Simulation summary

Compound; Space group; Method; Result
ordered HfAs0.5P0.5; R3m, No. 160; r2SCAN; "interband ε2 (3 eV) 14; interband ε2 (5 eV) 10"
Ca2PdCu4Ge3; P-4m2, No. 115; r2SCAN; "colour CIELAB (L*) 80; colour CIELAB (a*) 5; colour CIELAB (b*) 10; colour CIELAB (C*) 11"